First-principles data

1. an O vacancy with added 2 F near the interface of amorphous Al2O3 on amorphous InGaZnO4, 0.7 Å into the amorphous InGaZnO4 from interface 2: TASK (remark: one site in one model; shallow levels aren't counted) stable charge with the Fermi level at the VBM of amorphous InGaZnO4 2 e, stable charge with the Fermi level at the CBM of amorphous InGaZnO4 0.00 e
2. an O vacancy near the interface of amorphous SiO2 on amorphous InGaZnO4, 0.8 Å into the amorphous InGaZnO4 from interface 1: TASK (remark: one site in one model; shallow levels aren't counted; a lower structure may be missing) stable charge with the Fermi level at the VBM of amorphous InGaZnO4 2 e, stable charge with the Fermi level at the CBM of amorphous InGaZnO4 0.00 e